ωB97X-D3(BJ) gives gaseous SiF(OH)⁻ (doublet, anion of: fluoro(hydroxo)silicon) (remark: more diffuse functions might bind the anion more; the ion is at best metastable) a R_Si–F of 1.703 Å, a R_Si–O of 1.730 Å and a θ(F–Si–O) of 97 °.